1. MgNi2P (space group Pnma): DFT-PBEsol calculated electronic band gap 0.0 eV
2. (001) GeSi₂ surface (space group C2/c), 16.2 Å film, hydrogen-capped: DFT-PBE calculated electronic band gap 0.6 eV
3. GaCl2 (space group Pnna), (001) surface, 14.2 Å film: HSE06@PBE calculated electronic band gap 4.7 eV
4. SnSb₂Te₄ (space group R3̄m), ultrathin sheet, 1 layer: DFT-HSE06 calculated electronic band gap 0.8 eV